r²SCAN predicts that Nd2Ni3As4 (C222, orthorhombic) has a crystallographic density D_x of 7.87 g cm⁻³, an E_compound − E_competing phases of 11 meV/atom and an electronic DOS g(E_F) of 0.40 per eV per atom.
r2SCAN+D4 gives GaSe2 (P21, monoclinic) a crystallographic density D_x of 4.64 g cm⁻³.
r2SCAN+rVV10 predicts that K5Br7 (C2/m, monoclinic) has a crystallographic density D_x of 2.93 g cm⁻³, an E_compound − E_competing phases of 32 meV/atom and a cohesive energy E_c of 2.88 eV/atom.
r²SCAN gives Mg3Sb (Pm-3m, cubic) a crystallographic density D_x of 3.60 g cm⁻³, an E_compound − E_competing phases of 122 meV/atom and an electronic DOS g(E_F) of 0.39 per eV per atom.
r²SCAN gives FeIr (Pm-3m, cubic) a crystallographic density D_x of 15.41 g cm⁻³, an E_compound − E_competing phases of -58 meV/atom, a cohesive energy E_c of 6.09 eV/atom and an electronic DOS g(E_F) of 0.24 per eV per atom.
r²SCAN predicts that MoPoO4(SO4) (P3m1, trigonal) has a crystallographic density D_x of 5.12 g cm⁻³, an E_compound − E_competing phases of 27 meV/atom and a cohesive energy E_c of 4.57 eV/atom.
r²SCAN gives Ba3Ag2Ge2Te (R-3m, rhombohedral) a crystallographic density D_x of 5.93 g cm⁻³, a cohesive energy E_c of 3.57 eV/atom and an electronic DOS g(E_F) of 0.169 per eV per atom.
r2SCAN+rVV10 predicts that KMnAs (P4/nmm, tetragonal) has a crystallographic density D_x of 3.86 g cm⁻³, an E_compound − E_competing phases of -152 meV/atom and a cohesive energy E_c of 3.17 eV/atom.
Measurements on BiNbO4 (phase not stated) find a density of 7.297 g/cm³ (from XRD lattice parameters). r²SCAN gives bismuth orthoniobate (P2/c, monoclinic) a crystallographic density D_x of 7.66 g cm⁻³, an E_compound − E_competing phases of 17 meV/atom and a cohesive energy E_c of 5.63 eV/atom.
r²SCAN gives La2Pd2I (C2/m, monoclinic) a crystallographic density D_x of 6.94 g cm⁻³, an E_compound − E_competing phases of 63 meV/atom, a cohesive energy E_c of 4.51 eV/atom and an electronic DOS g(E_F) of 0.58 per eV per atom.
r²SCAN gives Li9Al3B16 (R-3m, rhombohedral) a crystallographic density D_x of 1.81 g cm⁻³, a cohesive energy E_c of 4.60 eV/atom and an electronic DOS g(E_F) of 0.197 per eV per atom.
r2SCAN+rVV10 predicts that RbNbOBr4 (C2, monoclinic) has a crystallographic density D_x of 4.33 g cm⁻³, an E_compound − E_competing phases of 2 meV/atom and a cohesive energy E_c of 4.03 eV/atom.
r²SCAN predicts that Li3Be2(N3)N2 (Pc) has a crystallographic density D_x of 1.83 g cm⁻³ and a cohesive energy E_c of 4.21 eV/atom.
PBEsol gives CoZnSn2 (P-3m1, trigonal) a crystallographic density D_x of 8.17 g cm⁻³ and an electronic DOS g(E_F) of 0.54 per eV per atom.
r2SCAN+rVV10 predicts that EuSn3I8 (R-3m) has a crystallographic density D_x of 5.10 g cm⁻³, an E_compound − E_competing phases of 5 meV/atom and a cohesive energy E_c of 2.89 eV/atom.
r2SCAN+rVV10 gives HgBeGeSe4 (I-4, tetragonal) a crystallographic density D_x of 5.97 g cm⁻³, an E_compound − E_competing phases of 21 meV/atom and a cohesive energy E_c of 3.24 eV/atom.
r²SCAN predicts that TlPb2Te2Br (Immm) has a crystallographic density D_x of 7.32 g cm⁻³, an E_compound − E_competing phases of 29 meV/atom and a cohesive energy E_c of 2.90 eV/atom.
r2SCAN+rVV10 predicts that CsPdPtSe3 (C2/m, monoclinic) has a crystallographic density D_x of 6.71 g cm⁻³, an E_compound − E_competing phases of 1 meV/atom and a cohesive energy E_c of 3.99 eV/atom.
r²SCAN predicts that ScCoH4 (Cmcm, orthorhombic) has a crystallographic density D_x of 4.19 g cm⁻³, a cohesive energy E_c of 3.44 eV/atom and an electronic DOS g(E_F) of 0.047 per eV per atom.
PBE gives Sr3Ag2Te2 (R-3m, rhombohedral) a crystallographic density D_x of 5.18 g cm⁻³, an E_compound − E_competing phases of 47 meV/atom, a cohesive energy E_c of 3.19 eV/atom and an electronic DOS g(E_F) of 0.26 per eV per atom.
r²SCAN predicts that Ba3SrPb3Si (Imm2, orthorhombic) has a crystallographic density D_x of 6.27 g cm⁻³, an E_compound − E_competing phases of 53 meV/atom, a cohesive energy E_c of 3.31 eV/atom and an electronic DOS g(E_F) of 0.28 per eV per atom.
r²SCAN gives Cs3NbO4 (I-42m, tetragonal) (nonmagnetic calculation) a crystallographic density D_x of 4.44 g cm⁻³ and a cohesive energy E_c of 4.81 eV/atom.
r2SCAN+rVV10 gives K3CuAu2Bi2 (C2/m, monoclinic) a crystallographic density D_x of 7.05 g cm⁻³, an E_compound − E_competing phases of 50 meV/atom and a cohesive energy E_c of 2.79 eV/atom.
r²SCAN gives LuOs3B2 (P6/mmm, hexagonal) a crystallographic density D_x of 16.18 g cm⁻³, an E_compound − E_competing phases of 83 meV/atom, a cohesive energy E_c of 7.16 eV/atom and an electronic DOS g(E_F) of 0.44 per eV per atom.
r²SCAN predicts that La2Cu (C2/m, monoclinic) has a crystallographic density D_x of 6.49 g cm⁻³, a cohesive energy E_c of 4.01 eV/atom and an electronic DOS g(E_F) of 0.957 per eV per atom.
As measured, BiIrTe (pyrite-type derivative) has a density of 12.79 g/cm³ (298 K, X-ray density). rev-vdW-DF2 gives BiIrTe (P213, cubic) a crystallographic density D_x of 12.32 g cm⁻³ and an E_compound − E_competing phases of -66 meV/atom.
r²SCAN predicts that Na3ScCl6 (R-3, rhombohedral) has a crystallographic density D_x of 2.13 g cm⁻³, an E_compound − E_competing phases of 6 meV/atom and a cohesive energy E_c of 3.75 eV/atom.
r²SCAN predicts that CoMnN2 (R-3m, rhombohedral) has a crystallographic density D_x of 6.99 g cm⁻³, an E_compound − E_competing phases of 143 meV/atom, a cohesive energy E_c of 4.54 eV/atom and an electronic DOS g(E_F) of 0.35 per eV per atom.
r2SCAN+rVV10 predicts that LiBePdBr5 (Cm, monoclinic) has a crystallographic density D_x of 4.26 g cm⁻³, an E_compound − E_competing phases of 57 meV/atom and a cohesive energy E_c of 3.13 eV/atom.
r²SCAN predicts that MgCd2MoO6 (R3, rhombohedral) has a crystallographic density D_x of 6.05 g cm⁻³ and a cohesive energy E_c of 4.61 eV/atom.
rev-vdW-DF2 gives TlIF (C2/m, monoclinic) a crystallographic density D_x of 6.42 g cm⁻³ and an E_compound − E_competing phases of 32 meV/atom.
r2SCAN+rVV10 predicts that Ca(OH)I (P63mc) has a crystallographic density D_x of 3.93 g cm⁻³, an E_compound − E_competing phases of 36 meV/atom and a cohesive energy E_c of 4.21 eV/atom.